Calculated properties

Compound	Space group	Case	Theory	out-of-plane strain ε_⊥ for the (0001) orientation [%]
TiPtS3Se	P3m1	(0001) plane strained biaxially by -0.8%	r2SCAN+D3(BJ)	0.828